First-principles data

Formula; System; Theory; Remark; Result
gas-phase reaction Ir(C5Me5)(CO)2 → Ir(C5Me5)(CO) + CO; -; ωB97M-V//PBE0-D3(BJ); "not checked against measurements; a ground state's spin is unsure"; "reaction enthalpy for bond cleavage at 298 K 267.2 kJ mol⁻¹; reaction Gibbs free energy at 298 K and 1 bar 214 kJ mol⁻¹; reaction Gibbs free energy at 500 K and 1 bar 177 kJ mol⁻¹; reaction Gibbs free energy at 700 K and 1 bar 140 kJ mol⁻¹"
gas-phase reaction TaCl4I → TaCl3I + Cl; -; CCSD(T)//PBE0-D3(BJ); -; reaction enthalpy for bond cleavage at 298 K 342.2 kJ mol⁻¹
gas-phase reaction SiCl3I → SiCl3 + I; -; ωB97M(2)//PBE0-D3(BJ); -; reaction enthalpy for bond cleavage at 298 K 304.4 kJ mol⁻¹
the gas-phase reaction SeH(SiH3) → SeH + SiH3; -; CCSD(T)//PBE0-D3(BJ); -; reaction enthalpy for bond cleavage at 298 K 316.8 kJ mol⁻¹
gas-phase reaction GaMe(OMe)2 → GaMe(OMe) + OMe; -; ωB97M-V//PBE0-D3(BJ); not checked against measurements; "reaction enthalpy for bond cleavage at 298 K 370.3 kJ mol⁻¹; reaction Gibbs free energy at 298 K and 1 bar 320 kJ mol⁻¹; reaction Gibbs free energy at 500 K and 1 bar 284 kJ mol⁻¹; reaction Gibbs free energy at 700 K and 1 bar 248 kJ mol⁻¹"
gas-phase reaction SnMe3(OSiMe3) → SnMe3 + OSiMe3; -; CCSD(T)//PBE0-D3(BJ); not checked against measurements; reaction enthalpy for bond cleavage at 298 K 433.8 kJ mol⁻¹
the gas-phase reaction B(allyl)Me2 → BMe2 + allyl; -; ωB97M(2)//PBE0-D3(BJ); not checked against measurements; reaction enthalpy for bond cleavage at 298 K 371.3 kJ mol⁻¹
gas-phase reaction AlMe2(iPr-amd) → AlMe2 + iPr-amd; iPr-amd: N,N'-diisopropylacetamidinato; r2SCAN-D4//PBE0-D3(BJ); not checked against measurements; reaction enthalpy for bond cleavage at 298 K 483.8 kJ mol⁻¹
gas-phase reaction ScEtCl2 → ScCl2 + Et; -; PBE0-D3(BJ); not checked against measurements; "reaction enthalpy for bond cleavage at 298 K 269.9 kJ mol⁻¹; ΔS(298 K, 1 bar) for the reaction 173 J/(mol K)"
gas-phase reaction W(PF3)6 → W(PF3)5 + PF3; -; PBE0-D3(BJ); this method missed its lab check; "reaction enthalpy for bond cleavage at 298 K 214.1 kJ mol⁻¹; ΔS(298 K, 1 bar) for the reaction 209 J/(mol K)"
gas-phase reaction Ti(NH2)4 → Ti(NH2)3 + NH2; -; ωB97M(2)//PBE0-D3(BJ); not checked against measurements; reaction enthalpy for bond cleavage at 298 K 360.5 kJ mol⁻¹
gas-phase reaction Rh(CO)3(NO) → Rh(CO)2(NO) + CO; -; PBE0-D3(BJ); not checked against measurements; "reaction enthalpy for bond cleavage at 298 K 100.2 kJ mol⁻¹; ΔS(298 K, 1 bar) for the reaction 161 J/(mol K)"
gas-phase reaction WH6 → WH5 + H; -; r2SCAN-D4//PBE0-D3(BJ); not checked against measurements; reaction enthalpy for bond cleavage at 298 K 268.1 kJ mol⁻¹
the gas-phase reaction P(iPr)Cl2 → PCl2 + iPr; -; PBE0-D3(BJ); -; "reaction enthalpy for bond cleavage at 298 K 263.8 kJ mol⁻¹; ΔS(298 K, 1 bar) for the reaction 193 J/(mol K)"
gas-phase reaction BF3(OMe2) → BF3 + Me2O; -; ωB97M-V//PBE0-D3(BJ); this method missed its lab check; "reaction enthalpy for bond cleavage at 298 K 60.6 kJ mol⁻¹; reaction Gibbs free energy at 298 K and 1 bar 14 kJ mol⁻¹; reaction Gibbs free energy at 500 K and 1 bar -17 kJ mol⁻¹; reaction Gibbs free energy at 700 K and 1 bar -48 kJ mol⁻¹"
gas-phase reaction NbF4(NHMe) → NbF4 + NHMe; -; CCSD(T)//PBE0-D3(BJ); not checked against measurements; reaction enthalpy for bond cleavage at 298 K 330.9 kJ mol⁻¹
gas-phase reaction TaF2Cl3 → TaF2Cl2 + Cl; -; r2SCAN-D4//PBE0-D3(BJ); -; reaction enthalpy for bond cleavage at 298 K 401.2 kJ mol⁻¹
gas-phase reaction MoF5Cl → MoF5 + Cl; -; ωB97M-V//PBE0-D3(BJ); -; "reaction enthalpy for bond cleavage at 298 K 180.5 kJ mol⁻¹; reaction Gibbs free energy at 298 K and 1 bar 135 kJ mol⁻¹; reaction Gibbs free energy at 500 K and 1 bar 104 kJ mol⁻¹; reaction Gibbs free energy at 700 K and 1 bar 74 kJ mol⁻¹"
gas-phase reaction Al(tBu)Cl2 → AlCl2 + tBu; -; ωB97M-V//PBE0-D3(BJ); not checked against measurements; "reaction enthalpy for bond cleavage at 298 K 301.8 kJ mol⁻¹; reaction Gibbs free energy at 298 K and 1 bar 250 kJ mol⁻¹; reaction Gibbs free energy at 500 K and 1 bar 213 kJ mol⁻¹; reaction Gibbs free energy at 700 K and 1 bar 177 kJ mol⁻¹"
the gas-phase reaction ZnMeF → ZnMe + F; -; ωB97M(2)//PBE0-D3(BJ); -; reaction enthalpy for bond cleavage at 298 K 538.7 kJ mol⁻¹
gas-phase reaction HfEt2 → HfEt + Et; -; r2SCAN-D4//PBE0-D3(BJ); not checked against measurements; reaction enthalpy for bond cleavage at 298 K 269.5 kJ mol⁻¹
gas-phase reaction InI → In + I; -; r2SCAN-D4//PBE0-D3(BJ); "not checked against measurements; spin-orbit coupling is treated only roughly"; reaction enthalpy for bond cleavage at 298 K 311.1 kJ mol⁻¹
the gas-phase reaction NiCl2(PMe3)2 → NiCl2(PMe3) + PMe3; -; ωB97M(2)//PBE0-D3(BJ); "this method missed its lab check; far from the other functionals; a ground state's spin is unsure"; reaction enthalpy for bond cleavage at 298 K 220.6 kJ mol⁻¹
gas-phase reaction ZnMe2(SMe2) → ZnMe2 + Me2S; -; r2SCAN-D4//PBE0-D3(BJ); not checked against measurements; reaction enthalpy for bond cleavage at 298 K 25.6 kJ mol⁻¹